{"compound": "interstitial hydrogen in amorphous tin zinc oxide (Sn:Zn = 1:1)", "method": "r2SCAN + transition-state theory", "remark": "a learned potential made the glass; the activation energy is too high, to judge by measurements on In-Ga-Zn oxides", "standard deviation over samples of the activation energy of the defect's diffusivity at charge +1, 100 to 400 °C [eV]": 0.11}
{"compound": "interstitial hydrogen in amorphous gallium zinc oxide (Ga:Zn = 1:5)", "method": "HISS + transition-state theory with r2SCAN prefactors", "remark": "a learned potential made the glass; the activation energy is too high, to judge by measurements", "standard deviation over samples of the activation energy of the defect's diffusivity at charge +1, 100 to 400 °C [eV]": 0.22}